{"compound": "spinel MgGa2O4", "space_group": "Fd-3m", "method": "DFT (PBEsol)", "volume [Å³ per atom]": 10.5}
{"compound": "HfZrCuSi4", "space_group": "Cmcm", "system": "(001) surface, 5.5 Å film", "method": "DFT (PBEsol)", "density of states within about 0.2 eV of the Fermi level [states/eV per atom]": 0.564}
{"compound": "Ge4 In1 Pd3 Sr2", "space_group": "C222, no. 21", "system": "silicon incorporated on the germanium sublattice (Si_Ge) (site 2 of 3), 1 out of 12", "method": "DFT (PBEsol)", "density of states within about 0.4 eV of the Fermi level [states/eV per atom]": 0.417}
{"compound": "In1 Pd3 Sn2 (110)", "space_group": "Cmcm, no. 63", "system": "12.2 Å thin film", "method": "r²SCAN+SOC", "density of states within about 0.2 eV of the Fermi level [states/eV per atom]": 0.471}
{"compound": "Ag1 In5", "system": "(010)-cut slab, thickness: approx. 13 Å", "method": "WC", "remark": "doubtful", "density of states within about 0.2 eV of the Fermi level [states/eV per atom]": 0.398}
{"compound": "Co3Cu2Al8", "space_group": "Cmmm", "system": "(110) surface, 19.6 Å film", "method": "DFT (PBEsol)", "density of states within about 0.2 eV of the Fermi level [states/eV per atom]": 0.394}
{"compound": "Nb1 Ta2 W3", "space_group": "Cmmm, no. 65", "method": "MACE-MPA-0 (machine-learned potential)", "bulk modulus [GPa]": 288}
{"compound": "Ge1 Hf2", "space_group": "I4/mcm, no. 140", "system": "iron incorporated on the germanium sublattice (Fe_Ge), 1 out of 8", "method": "DFT (PBEsol)", "substitution energy [eV]": 2.26}